DFT results

| Compound | Symmetry | System | Functional | Result |
|---|---|---|---|---|
| GeSi5 | #13 | - | hybrid DFT (HSE06) | computed VBM–CBM gap 1.08 eV |
| ordered Sn0.5Ge0.5Se | #11 | atomically thin sheet, 1 ML | vdW-DF-C09 | computed VBM–CBM gap 1.25 eV |
| CuHgSeBr | #51 | substitutional indium impurity at the mercury site (site 2 of 2), substituted fraction x = 1/8 | DFT-PBEsol | substitution energy E_sub 0.22 eV |
| ordered Hg0.125Zn0.875S0.875Te0.125 | #6 | - | DFT-PBEsol | formation enthalpy -0.66 eV/atom |